Computed values

Within r2SCAN+U, triclinic NaMnSbO3 (#2) is found to have a formation energy of -1.74 eV/atom. Within r2SCAN, orthorhombic MnFeNiH3 (#65) is found to have a largest atomic moment of 2.85 μB, a magnetisation of 1.78 T, a size of the spin polarisation at Fermi level of 38 % and a lead of parallel spins over the best other order of 62 meV per magnetic atom. Within r2SCAN+U, triclinic Li2V3O7 (#1) is found to have a density of 3.73 g/cm³ and an energy above competing phases of 68 meV/atom. Within r2SCAN+rVV10, AgCuF6 (R-3) is found to have a largest atomic moment of 1.23 μB and a magnetisation of 0.51 T. orthorhombic LiSbS2 (#62) was studied in HSE06, where its calculated band gap equals 2.37 eV. Experimentally, VS (phase not stated) has a formation enthalpy of -188 kJ/mol (298 K). orthorhombic VS (#62) (NM calculation) was studied in r2SCAN+D4, where its formation energy equals -1.09 eV/atom. orthorhombic FeRhAs (#62) was studied in PBE, where its net magnetic moment equals 0.64 μB/atom. Within PBE, tetragonal AgYTe2 (#113) is found to have a net magnetic moment of 0.00 μB/atom. hexagonal NaSrBi (#189) was studied in HSEsol, where its calculated band gap equals 0.79 eV. Within r2SCAN+rVV10 with independent particles and HSE06's gap, at long wavelengths, orthorhombic BaHgSe2 (#38) (gap: HSE06, wavelength: 589, thickness: 500) is found to have a long-wave refractive index by independent particles of 2.64 and a long-wave birefringence by independent particles of 0.121. When PbS (rocksalt, Fm-3m) is measured, the smallest direct gap is 0.41 eV (300 K, direct). tetragonal PbS (#141) was studied in HSE06, where its calculated least direct gap equals 1.79 eV. Within PBE, orthorhombic BaNiMn2O6 (#63) is found to have a density of 4.89 g/cm³, an energy above competing phases of 9 meV/atom and a cohesive energy of 5.15 eV/atom. Within r2SCAN+rVV10, orthorhombic K2Ba3S6 (#25) is found to have a density of 3.38 g/cm³, an energy above competing phases of 38 meV/atom and a cohesive energy of 4.19 eV/atom. Within r2SCAN+rVV10, NiTaTe2 (Pmna) is found to have a density of 9.07 g/cm³, an energy above competing phases of -5 meV/atom, a cohesive energy of 4.98 eV/atom and a states at Fermi level of 0.41 per eV per atom. Within r2SCAN, tetragonal GdNi2B2 (#139) is found to have a largest atomic moment of 7.12 μB, a magnetisation of 1.53 T, a size of the spin polarisation at Fermi level of 27 % and a lead of parallel spins over the best other order of 46 meV per magnetic atom. Mn2NiSi6 (Cmmm) was studied in r2SCAN, where its density equals 4.91 g/cm³, its energy above competing phases equals 53 meV/atom, its cohesive energy equals 4.56 eV/atom and its states at Fermi level equals 0.39 per eV per atom. Co5Ru3P4 (Pm) was studied in r2SCAN+rVV10, where its largest atomic moment equals 1.49 μB, its magnetisation equals 0.50 T, its size of the spin polarisation at Fermi level equals 40 % and its lead of parallel spins over the best other order equals 17 meV per magnetic atom. Np2Co3Si (P63/mmc) was studied in r2SCAN, where its largest atomic moment equals 2.63 μB, its magnetisation equals 0.00 T, its size of the spin polarisation at Fermi level equals 0.0 % and its lead of parallel spins over the best other order equals -39 meV per magnetic atom. Within r2SCAN+rVV10, rhombohedral KInSe2 (#166) (NM calculation) is found to have a density of 4.82 g/cm³ and a cohesive energy of 3.31 eV/atom. NaLaS2 (P63mc) was studied in PBEsol, harmonic, where its lowest optical phonon at Γ (negative if imaginary) by PBEsol equals 23 cm⁻¹, its highest phonon at Γ without the LO shift by PBEsol equals 276 cm⁻¹, its lowest phonon among the waves that double the cell (negative if imaginary) by PBEsol equals 16 cm⁻¹, its most imaginary phonon (negative, or 0 if there is none) by PBEsol equals 0 cm⁻¹, its top of the phonon spectrum by PBEsol equals 292 cm⁻¹ and its mean phonon frequency by PBEsol equals 157 cm⁻¹. Fe7Sn (Im-3m) was studied in r2SCAN, where its largest atomic moment equals 2.85 μB, its magnetisation equals 2.08 T, its size of the spin polarisation at Fermi level equals 21 % and its lead of parallel spins over the best other order equals 171 meV per magnetic atom. In experiments on BiSeI (SbSI type, Pnma), the band gap is 1.32 eV. Within HSE06+D3, trigonal BiSeI (#156) is found to have a calculated band gap of 1.93 eV. hexagonal Mo2Co3Si (#194) was studied in r2SCAN, where its largest atomic moment equals 0.72 μB, its magnetisation equals 0.11 T, its size of the spin polarisation at Fermi level equals 19 % and its lead of parallel spins over the best other order equals -2 meV per magnetic atom. Within r2SCAN, rhombohedral CaMg5N4 (#160) is found to have a calculated least direct gap of 1.70 eV.